Simulation summary

4H-carborundum, vacancy–H complex (Vac_Si–H_i), h configuration on the Si sublattice, M(q = 0) = 1 μ_B, M(q = -1) = 2 μ_B
functional: DD-r2SCAN
remark: may be a broken-symmetry spin state; the spin is unsure; such values missed their lab check
relaxation energy (charge 0, from the geometry of charge -1): 0.28 eV
Huang Rhys factor (charge 0, from the geometry of charge -1): 4.1
effective phonon energy (charge 0, along the 0/-1 configuration coordinate): 56 meV
relaxation energy (charge -1, from the geometry of charge 0): 0.28 eV
Huang Rhys factor (charge -1, from the geometry of charge 0): 4.1
effective phonon energy (charge -1, along the 0/-1 configuration coordinate): 56 meV

monoclinic hafnium(IV) oxide, Al–vacancy complex (Al_Hf–Vac_O), oxygen site having 4 hafnium neighbours, mean distance 2.20 Å, excess of spin-up over spin-down worth 0 μB at charge -1 and 1 μB at charge -2
functional: HSE06
remark: the pair isn't bound at some charges; such values missed their lab check
relaxation energy (charge -1, from the geometry of charge -2): 0.87 eV
Huang Rhys factor (charge -1, from the geometry of charge -2): 24
effective phonon energy (charge -1, along the -1/-2 configuration coordinate): 29 meV
effective phonon energy (charge -2, along the -1/-2 configuration coordinate): 28 meV